First-principles data

Experiment gives BP (F-43m) a shear modulus of 136 GPa, a Young's modulus of 324 GPa, a Poisson's ratio of 0.19 and a bulk modulus of 175 GPa (polycrystal, 298 K). Experiment gives BP (cubic, F-43m) a density of 2.97 g/cm³ (theoretical density). When wurtzite BP is calculated with DFT-r2SCAN, the G is 174 GPa, the modulus of elasticity is 390 GPa, the Poisson's ratio ν is 0.12, the crystal density is 2.97 g/cm3, the incompressibility K is 170 GPa and the universal anisotropy factor A$_{U}$ is 0.15.
When tetragonal La$_{5}$Ge$_{2}$Sb (space group I4/mcm) is calculated with DFT-r2SCAN, the G is 26.9 GPa, the modulus of elasticity is 68.1 GPa, the Poisson's ratio ν is 0.27, the crystal density is 6.39 g/cm3, the incompressibility K is 47.9 GPa and the universal anisotropy factor A$_{U}$ is 0.17.